Within RPBE, a neutral Na monovacancy (site 1 of 2) in NaO in P-62m (Na-rich environment, 36 atoms per supercell) (remark: doubtful: it includes the strain energy of another functional's geometry) is found to have a ΔE_f of 2.1 eV.